DFT results

At the HSE06 ΔSCF on r2SCAN+rVV10 geometries level, a C atom (bonded to 3 H and C; one of 6 alike) of intact adsorbed Al(iBu)3 on α-cristobalite SiO2 (101) with silanol number α_OH = 4.9 nm⁻² (single silanols) (areal coverage of 0.61 per square nanometer) (remark: not checked against measurements) shows a core-level C 1s binding-energy shift (relative to C bonded to 3 H and C in gaseous Al(iBu)3) of -0.51 eV.
At the r2SCAN+rVV10 level, (Ca, Zr)-codoped w-AlN with Ca on 16.7% and Zr on 16.7% of cation sites ((0001) film, +2% epitaxial strain, one Al32Ca8Zr8N48 SQS supercell) shows an effective coordination number (ECN) of Al of 3.8, a mean interatomic distance from Al to its bonded neighbors of 1.925 Å, an effective coordination number (ECN) of Ca of 4.2, a mean interatomic distance from Ca to its bonded neighbors of 2.305 Å, an effective coordination number (ECN) of Zr of 4.0 and a mean interatomic distance from Zr to its bonded neighbors of 2.082 Å.
At the B3LYP-D4/C-PCM level, the first transition state in the aqueous oxidation of the Si-As bond of SiH2(OH)-AsH2 (a cluster model of arsenic-doped silicon) by peracetic acid (3 further explicit waters, etchant at 1 mol/L, multistep oxidation; at this point: As-O forms and O-O breaks) shows a silicon–arsenic separation along the bond to the leaving group of 2.381 Å and an abs(ν_imag) of 508 cm-1.
At the PBEsol on HSE06 geometries level, a silicon vacancy paired with phosphorus incorporated on the germanium sublattice in zinc-blende Si0.5Ge0.5 (an ordered alloy, charge -2, spin 1/2, about Cs symmetry, nucleus: P with 3 Si at 2.30 Å, part of the defect, 3.66 Å from the atom with the most spin) shows a net spin within the atom's Voronoi cell of 0.006 electrons.
According to transition-state theory on HSE06//r2SCAN+rVV10 with r2SCAN+rVV10's prefactor, Ag/Cl/Si(100)-(2×1) (single Ag adatom, one Cl per dimer atom) (remark: the same calculation in r2SCAN+rVV10 missed its lab check on barriers; may depend on the cell and k-mesh) has a k_hop,2 per path, second-easiest direction (T = 25 °C) of 630 s⁻¹, a k_hop,2 per path, second-easiest direction (T = 100 °C) of 43000 s⁻¹, a k_hop,2 per path, second-easiest direction (T = 250 °C) of 5.2e+06 s⁻¹ and a k_hop,2 per path, second-easiest direction (T = 400 °C) of 7.5e+07 s⁻¹.
According to r2SCAN+rVV10, ZrO2 (polar orthorhombic, Pca2_1) with La on 6.25% of cation sites and O-site vacancies of which 1.56% of O sites are compensating and 1.56% uncompensated (unstressed, disorder represented by a single Zr30La2O62 quasirandom cell) has a mean La charge state from Bader partitioning, positive for electron loss of 2.04 e, a mean Zr charge state from Bader partitioning, positive for electron loss of 2.65 e and a mean O charge state from Bader partitioning, positive for electron loss of -1.35 e.
At the DFT (r2SCAN) level, antimony incorporated on the titanium sublattice in tetragonal BTO (P4mm) (remark: the perfect host is probably unstable at 0 K) shows an antimony Bader net charge at a total defect charge of +1 of 3.07 e.
According to r2SCAN+rVV10//rev-vdW-DF2, the reaction CH3CH2OH* → CH3CHOH* + H* on Mo(110) precovered with 1.8 CH2CHCHCH2 per nm² (1.12 nm² cell) (remark: not checked against measurements) has a reaction energy at infinite separation of the adsorbed species of -0.57 eV.
According to HSE06 (partly with r2SCAN force constants) + T-matrix and Boltzmann transport, iron incorporated on the gallium sublattice in rhombohedral indium gallium zinc oxide (R3m) (ordered supercell, q = 0, 5 unpaired spins, defect density 1e20 cm⁻³) (remark: the same calculation in r2SCAN missed its lab check; leaves out scattering by the defect's spin or reorientation; the real, disordered material conducts heat much less well) has an in-plane (⊥ c) lattice thermal conductivity at 300 K of 28.1 W/m-K and a phonon thermal conductivity parallel to the c-axis at T = 300 K of 19.6 W/m-K.
According to optB88-vdW//rev-vdW-DF2, ZnCl2* → ZnCl* + Cl* on Ni(111) (remark: this method puts whole depositions too far uphill) has a reaction energy at infinite separation of the adsorbed species of -0.41 eV.
At the ωB97X-D3(BJ) level, gaseous SbMe3⁺ (doublet, cation of: trimethylantimony) shows a r(Sb-C) (center to ligand) of 2.101 Å and an angle between two Sb–C bonds of 109 degrees.
According to LAK on r2SCAN geometries, an H atom (neighbours In at 1.79 Å (which has 3 O), Zn at 1.91 Å (3 O); nearest O at 2.91 and 2.93 Å) at an O vacancy holding two H (charge 0; as two H on metals; the missing O was bonded to 1 In, 1 Ga and 2 Zn; nearest metals In at 1.9 Å, Zn at 2.4 Å, Zn at 2.4 Å, Ga at 2.7 Å and Zn at 3.4 Å) in a-InGaZnO (In:Ga:Zn = 1:1:2) (remark: such values missed their lab check, which had only other elements; a learned potential made the glass; includes a lasting rearrangement of the glass) has an electric quadrupole coupling constant C_Q of the ²H nucleus of 0.053 MHz and an electric-field-gradient (EFG) asymmetry η of 0.41.
At the rev-vdW-DF2 level, solid Zr(C4H14NSi2)(OiPr)(C5H5)2 (C4H14NSi2 has SMILES C[SiH](C)[N-][SiH](C)C) (molecular crystal, SG P21/c, 4 f.u./primitive cell, disordered structure treated as ordered) shows an average Zr-O bond distance of 1.958 Å, an average Zr-N bond distance of 2.135 Å, an average Zr-C bond distance of 2.576 Å, a shortest intermolecular Si···H distance of 3.15 Å, a shortest intermolecular d(H···H) of 2.18 Å and a shortest intermolecular C···H distance of 2.86 Å.
According to harmonic transition-state theory on rev-vdW-DF2, the reaction Co(CH3C(O)CHC(CH2)O)(acac)* → Co(acac)* + CH3C(O)CHC(CH2)O* on Si-terminated CoSi2(111) (acac: acetylacetonate) (remark: this method missed its lab check on barriers; the barrier may be too low, as DFT didn't follow the whole path; the barrier may be far too high, as the path may not begin at the reactant's lowest pose) has a log10(k_1/s⁻¹), forward step, T = 200 °C of 9.5, a log10(k_1/s⁻¹), forward step, T = 300 °C of 10.1, a log10(k_1/s⁻¹), forward step, T = 400 °C of 10.5 and a 300 °C reverse rate constant per site at unit coverages, log10(k/s⁻¹) of 4.0.
At the HSE06 on r2SCAN geometries level, an H atom (neighbours Ga at 1.59 Å (which has 3 O), Ga at 1.99 Å (5 O); nearest O at 2.46 and 2.62 Å) at an O vacancy holding one H (charge +1; as H on metal; the missing O was bonded to 3 Ga; nearest metals Ga at 1.8 Å, Ga at 2.0 Å, Ga at 2.1 Å, Ga at 2.8 Å and Ga at 3.4 Å) in amorphous In-Ga-Zn oxide (In:Ga:Zn = 1:4:1) (remark: such values missed their lab check, which had only other elements; a learned potential made the glass) shows an electric quadrupole coupling constant C_Q of the ²H nucleus of 0.085 MHz and an electric-field-gradient (EFG) asymmetry η of 0.20.
According to ωB97M-V/C-PCM//B3LYP-D4 with no outer waters and a literature proton hydration energy, the dissociation of [Al(C2H6O7P2)(H2O)5]⁺ into [Al(C2H5O7P2)(H2O)4], H2O and H⁺ in water (ligand, in any protonation state: 1-hydroxyethane-1,1-diphosphonate) (remark: the same calculation in ωB97M-V/SMD missed its lab check) has a pK_a at 25 °C of -6.1.